Calculated properties

NaLi3Te2 (Pn-3m)
functional: DFT-PBEsol
bulk modulus B_0: 25 GPa